Computed values

When F substituting for O (site 1 of 4) in Sc2PbZrO6 (space group Pmn21) (1 in 24) is calculated with GGA-PBEsol, the substitution energy is 1.1 eV.
We ran HSE06 hybrid DFT on SnSi5 (space group Cmc21) and found that its density of states within about 0.4 eV of the Fermi level is 0.019 states/eV per atom.
When carbon-site chlorine in CV2 (space group No. 164) (on 1 of 9 sublattice sites) is calculated with SCAN+rVV10, the density of states within about 0.4 eV of the Fermi level is 0.589 states/eV per atom.
When ordered CdTe0.25Se0.5S0.25 (space group No. 6) is calculated with PET-OMAD-S+D3(BJ) (machine-learned potential), the volume is 28 Å³ per atom.
We ran r2SCAN meta-GGA on Hf2Zr2SO5 (space group No. 1) and found that its energy of formation is -2.9 eV per atom.
We ran SOGGA on GeO2(001) (space group No. 12) (19.6 Å thick layer) and found that its electron affinity is 5.6 eV.
We ran HSE06 hybrid DFT on YScCSe(11-20) (space group No. 186) (7.2 Å thick layer) (remark: doubtful: this k-mesh is coarse for a metal) and found that its ionization potential is 4.2 eV.
We ran r2SCAN meta-GGA on silicon-site niobium in Cr3Si (space group No. 223) (on 1 of 8 sublattice sites) and found that its lattice constant a is 4.517 Å, its mean distance from the doped site to its 12 nearest neighbours is 2.600 Å and its change in volume per atom is 2.480 %.
We ran HSE06 hybrid DFT on UPb2(100) (space group No. 65) (6.7 Å thick layer) and found that its work function is 3.8 eV.
We ran r2SCAN+D4 on Mg2BiN(11-20) (space group No. 166) (9.9 Å thick layer) and found that its work function is 4.1 eV.
We ran r2SCAN meta-GGA on cobalt-site zinc in Co2ZrSi2 (space group No. 139) (on 1 of 10 sublattice sites) and found that its substitution energy is 1.5 eV.
We ran r2SCAN+D3(BJ) on ordered ScIn2Te0.5S3.5 (space group No. 6) and found that its volume is 26 Å³ per atom.
We ran optB88-vdW on lithium-site magnesium in LiInP2O7 (space group No. 4) (on 1 of 6 sublattice sites) and found that its net spin moment of the cell is 1 μB and its largest spin moment on one atom is 0.435 μB.
When europium-site ytterbium in EuMg2Sb2 (space group No. 164) (on 1 of 6 sublattice sites) is calculated with GGA-PBEsol, the density of states within about 0.4 eV of the Fermi level is 1.692 states/eV per atom, the spin polarisation near the Fermi level is 70.01 %, the net spin moment of the cell is 34.99 μB and the largest spin moment on one atom is 6.836 μB.
When the (100) surface of BaLaSi2 (space group Cmcm) (6.8 Å film) is calculated with GGA-PBEsol, the surface energy is 1.0 J/m².
We ran BEEF-vdW on NiSiSe(010) (space group No. 29) (11.4 Å thick layer) and found that its computed smallest direct gap is 0.450 eV.
When AgAlSe2O8 (space group No. 12) is calculated with MACE-MPA-0 (machine-learned potential), the volume is 15 Å³ per atom.
We ran HSE06 hybrid DFT on neutral antisite iodine on the magnesium sublattice (site 1 of 2) in Mg2AgO6I (space group No. 146) (40-atom supercell) and found that its computed widest gap near the Fermi level is 1.741 eV, its computed gap between filled and empty levels is 1.186 eV, its net spin moment of the cell is 1 μB and its largest spin moment on one atom is 0.252 μB.
When Ti7Rh(100) (space group No. 71) (6.1 Å thick layer) is calculated with GGA-PBEsol, the work function is 3.5 eV.
When SrPtAl2(11-20) (space group No. 166) (8.6 Å thick layer) is calculated with r2SCAN meta-GGA (remark: doubtful), the density of states within about 0.2 eV of the Fermi level is 0.578 states/eV per atom.
We ran HSE06 hybrid DFT on Mo4Rh5Zn(101) (space group No. 123) (8.1 Å thick layer) (remark: doubtful: it includes the strain energy of another functional's geometry) and found that its surface energy is 2.9 J/m².
We ran MACE-MPA-0 (machine-learned potential) on a neutral As-on-P antisite (site 4 of 5) in In2Al4P5As (space group P3m1) (48-atom cell, from the pure elements) and found that its defect formation energy is 0.1 eV.
When MoMn2Si (space group C2/m) is calculated with r2SCAN meta-GGA, the density of states within about 0.4 eV of the Fermi level is 0.509 states/eV per atom, the shear modulus (Hill average) is 143.1 GPa, the Young's modulus (Hill average) is 366.3 GPa, the Poisson's ratio (Hill average) is 0.280, the longitudinal speed of sound in a polycrystal is 7.558 km/s and the transverse speed of sound in a polycrystal is 4.181 km/s.
We ran r2SCAN meta-GGA on Pd3CuIn2(110) (space group No. 123) (6.9 Å thick layer) and found that its mean distance to the nearest neighbour is 2.661 Å, its distance between the film's outermost nuclei is 5.083 Å and its shortest distance between two atoms is 2.584 Å.
When ordered Pt2Al2.5In0.5 (space group No. 8) is calculated with GGA-PBEsol, the computed band gap is 0.0 eV.
When La4N2SSe2(010) (space group No. 12) (4.0 Å thick layer) is calculated with HSE06 hybrid DFT, the computed band gap is 2.2 eV.
We ran GGA-PBEsol on SnGe2Se2Te (space group No. 36) and found that its mean electron mass is 0.20 electron masses.
We ran GGA-PBEsol on Ag2HgGeS3Te(010) (space group No. 8) (4.0 Å thick layer) and found that its electron affinity is 4.1 eV.
We ran r2SCAN+rVV10 on iridium-site silver (4-fold site) in La2Ir3CuP4 (space group No. 21) (on 1 of 9 sublattice sites) (remark: doubtful: it includes the strain energy of another functional's geometry) and found that its substitution energy is 0.3 eV.
We ran r2SCAN meta-GGA on a neutral vacant antimony site (next to 2 Al and 2 In) in ordered In0.6Al0.4Sb (space group No. 119) (30-atom supercell) and found that its mean outward shift of the defect site's first shell of neighbours is -0.246 Å and its largest shift of a host atom is 1.423 Å.
We ran PET-OMAD-S (machine-learned potential) on BaIn3Bi (space group No. 107) (remark: without LO-TO splitting) and found that its top optical phonon is 125 cm⁻¹.
When ordered Cd0.4Zn0.6S (space group No. 5) is calculated with PET-MAD-S 1.6 (machine-learned potential), the volume is 22 Å³ per atom.